- diamond cubic Si in Fd-3m, Te on Si's site next to a vacancy of Si, charge 0, spin 1, about C3v symmetry, nucleus: Si with 4 Si at 2.35 to 2.37 Å, 2.37 Å from the atom with the most spin, mean of 6 alike: PBEsol on HSE06 geometries (remark: the ground state is unsure; the isotropic part lacks core polarization) ²⁹Si isotropic hyperfine coupling constant -8.36 MHz, A_dip(²⁹Si) (A∥ = A_iso + 2A_dip) -2.27 MHz